crystal, case, method, result
zinc blende GaN co-doped with 2.08% Li and 4.17% Hf on the cation sites, "cell and ions relaxed to zero stress, single Ga45Hf2LiN48 SQS cell", r2SCAN+rVV10, CN_eff(Ga) 4.0; mean interatomic distance from Ga to its bonded neighbors 1.946 Å; CN_eff(Li) 4.0; mean interatomic distance from Li to its bonded neighbors 2.028 Å; CN_eff(Hf) 4.0; mean interatomic distance from Hf to its bonded neighbors 2.033 Å
"GaN (wurtzite), Fe content 4.17% of cation sites", "cell and ions relaxed to zero stress, single Ga46Fe2N48 SQS cell", r2SCAN+rVV10, CN_eff(Ga) 4.0; mean interatomic distance from Ga to its bonded neighbors 1.944 Å; CN_eff(Fe) 4.0; mean interatomic distance from Fe to its bonded neighbors 1.963 Å; CN_eff(N) 4.0; mean interatomic distance from N to its bonded neighbors 1.945 Å
Mg/Sn co-doped rocksalt GaN with 12.5% Mg and 12.5% Sn on the cation sites, "cell and ions relaxed to zero stress, single Ga36Mg6Sn6N48 SQS cell", r2SCAN+rVV10, CN_eff(Ga) 5.9; mean interatomic distance from Ga to its bonded neighbors 2.117 Å; CN_eff(Sn) 6.0; mean interatomic distance from Sn to its bonded neighbors 2.159 Å; CN_eff(Mg) 5.9; mean interatomic distance from Mg to its bonded neighbors 2.199 Å
"(Be, Ge)-codoped w-GaN with Be on 4.17% and Ge on 4.17% of cation sites", "cell and ions relaxed to zero stress, single Ga44Be2Ge2N48 SQS cell", r2SCAN+rVV10, CN_eff(Ga) 4.0; mean interatomic distance from Ga to its bonded neighbors 1.941 Å; CN_eff(Be) 4.0; mean interatomic distance from Be to its bonded neighbors 1.815 Å; CN_eff(Ge) 4.0; mean interatomic distance from Ge to its bonded neighbors 1.877 Å
layered hexagonal (held flat) GaN with Be on 8.33% of the cation sites and Ti on 8.33% of the cation sites, "stress-free, one quasi-random Ga40Be4Ti4N48 cell", r2SCAN+rVV10, CN_eff(Ga) 3.5; mean interatomic distance from Ga to its bonded neighbors 1.936 Å; CN_eff(Be) 3.0; mean interatomic distance from Be to its bonded neighbors 1.740 Å; CN_eff(Ti) 4.0; mean interatomic distance from Ti to its bonded neighbors 1.937 Å
layered hexagonal (held flat) GaN with Ca on 8.33% of the cation sites and Hf on 8.33% of the cation sites, "clamped to the wurtzite phase's (0001) plane at 0% biaxial strain, one quasi-random Ga40Ca4Hf4N48 cell", r2SCAN+rVV10, CN_eff(Ga) 3.1; mean interatomic distance from Ga to its bonded neighbors 1.865 Å; CN_eff(Ca) 4.1; mean interatomic distance from Ca to its bonded neighbors 2.194 Å; CN_eff(Hf) 4.2; mean interatomic distance from Hf to its bonded neighbors 2.043 Å
polar orthorhombic (Pca21) ZrO2 with Ga on 6.25% of the cation sites and compensating vacancies on 1.56% of the O sites, "clamped to the polar phase's (001) plane at +3% biaxial strain, in its own lowest orientation, one quasi-random Zr30Ga2O63 cell", r2SCAN+rVV10, CN_eff(Ga) 4.9; mean interatomic distance from Ga to its bonded neighbors 1.965 Å; CN_eff(Zr) 6.3; mean interatomic distance from Zr to its bonded neighbors 2.144 Å; CN_eff(O) 3.2; mean interatomic distance from O to its bonded neighbors 2.133 Å